r2SCAN+rVV10 gives a free-standing (101) film of 5 cation layers cut from tetragonal (P42/nmc) ZrO2 (indexed on a 3.6 × 3.6 × 5.2 Å cell, with 1 H2O taken up on each face per 45 Å² cell) (remark: not checked against measurements) a mean bond length of OH bound to 2 cations (at the surface) of 2.23 Å and a mean Bader charge of OH bound to 2 cations (at the surface) of -0.71 e.
r2SCAN+rVV10 predicts that a free-standing (111) slab of monoclinic (P21/c) Hf0.5Zr0.5O2 with 8 cation layers (Hf/Zr alternating plane by plane, after adsorption of 4 H2O per side per 49 Å² cell) (remark: not checked against measurements; sensitive to the arrangement of H) has a mean bond length of OH bound to 2 cations (at the face with the lower vacuum level) of 2.15 Å, a mean Bader charge of OH bound to 2 cations (at the face with the lower vacuum level) of -0.69 e, a mean bond length of H2O bound to 1 cation (at the face with the lower vacuum level) of 2.37 Å and a mean Bader charge of H2O bound to 1 cation (at the face with the lower vacuum level) of 0.01 e.
r2SCAN+rVV10 gives a substrate-free HfO2 film with a thickness of 6 cation layers, cut parallel to the (001) plane of the polar Pca21 crystal ([001] polar axis, 1×2 in-plane cell, 3 OH⁻ per 52 Å² cell bound to the positive side, each balanced by one H⁺ bound to the negative side) (remark: not checked against measurements) a mean bond length of OH bound to 2 cations (at the polarization's negative face) of 2.19 Å and a mean Bader charge of OH bound to 2 cations (at the polarization's negative face) of -0.68 e.